Computed values

| Crystal | System | Functional | Remark | Result |
|---|---|---|---|---|
| elementary step NHN* + * → N₂* + H* on Ru(0001) | - | rev-vdW-DF2 | - | stretched N-H bond length in the TS geometry (bond breaking) 1.45 Å; magnitude of the TS imaginary frequency with the slab atoms held fixed 1234 1/cm; net Bader charge of the adsorbate at the transition state -0.71 e; ΔZPE‡ (forward) -0.21 eV |
| the reaction MoO(NH2)(OH)* → MoO(H2O)(NH)* on Mo/N-terminated β-Mo2N(001) | - | rev-vdW-DF2 | - | stretched N-H bond length in the TS geometry (bond breaking) 1.37 Å; H–O distance in the transition state, forming bond 1.18 Å; magnitude of the TS imaginary frequency with the slab atoms held fixed 1176 1/cm; net Bader charge of the adsorbate at the transition state -0.80 e; ΔZPE‡ (forward) -0.16 eV |
| the reaction Ti(N(CH3)2)2(NH2)Cl* → Ti(N(CH3)2)2(NH)Cl* + H* on N/Ti-terminated TiN(100) | - | rev-vdW-DF2 | - | stretched N-H bond length in the TS geometry (bond breaking) 1.39 Å; magnitude of the TS imaginary frequency with the slab atoms held fixed 1468 1/cm; net Bader charge of the adsorbate at the transition state -0.62 e; ΔZPE‡ (forward) -0.16 eV |
| Langmuir–Hinshelwood step N₂H₄* + F* → NH₂NH* + HF* on the (110) surface of Mo precovered with 10.7 F per nm² | 1.12 nm² surface supercell | rev-vdW-DF2 | the layer has a lower arrangement that the search missed; the layer rearranges into a higher form than its reference, and a lower one may exist | stretched N-H bond length in the TS geometry (bond breaking) 1.49 Å; H–F distance in the transition state, forming bond 1.05 Å; magnitude of the TS imaginary frequency with the slab atoms held fixed 155 1/cm; net Bader charge of the adsorbate at the transition state -0.45 e; ΔZPE‡ (forward) -0.12 eV |